DFT results

When the band of the bend of OH bonded to Si (mixed with the motion of the slab's own bonds; one mode per cell) at the reacting site after the step O-H* + (O)2HfCl2* → (O)3HfCl* + HCl (earlier: HfCl4 binds at O-H and loses Cl as HCl, then the grafted group loses Cl as HCl to another O-H) on amorphous SiO2 slab bearing 4.1 OH per square nanometer of surface (lateral cell size 1.5 nm²) is calculated with PBEsol (remark: not checked against measurements; one small patch, and a learned potential made the glass; the product may have lower forms; less sure, as it couples to atoms that were held), the surface-normal component of the infrared intensity per cell is 32 km/mol.